amorphous In-Ga-Zn oxide (In:Ga:Zn = 1:3:6), In atom (bonded to 5 O and 1 H; to 5 O without the defect; 1.91 Å from the defect) at interstitial H (charge -1; as H on metal; nearest metals Zn at 1.7 Å, In at 1.9 Å, Zn at 2.8 Å, Zn at 2.9 Å and Zn at 3.2 Å) by DFT-r2SCAN (remark: such values missed their lab check, which had only other elements; a learned potential made the glass; usually not the lowest form at this charge) -> ¹¹⁵In NMR quadrupolar coupling parameter C_Q 182 MHz, ηQ 0.29